monoclinic ZrO2, carbon-titanium pair (C_O–Ti_Zr), charge +1, spin 1/2, on the O site with 3 Zr at a mean 2.09 Å, about C1 symmetry, nucleus: Ti with 1 C at 1.97 Å and 6 O at 1.98 to 2.28 Å, part of the defect, 1.97 Å from the atom with the most spin by DD-PBE0 on HSE06 geometries (remark: transition-metal guests' couplings missed their lab check; this charge is never the stable one; the orbital term is left out, and may be large) => dipolar hyperfine constant T for ⁴⁷Ti (A∥ = a_iso + 2T) 2.54 MHz
diamond cubic Si, titanium interstitial (Ti_i), charge 0, spin 1, about C3v symmetry, nucleus: Ti with 10 Si at 2.43 to 2.78 Å, part of the defect and with the most spin by hybrid DFT (HSE06) (remark: transition-metal guests' couplings missed their lab check; the ground state is unsure; the orbital term is left out, and may be large) => dipolar hyperfine constant T for ⁴⁷Ti (A∥ = a_iso + 2T) 1.65 MHz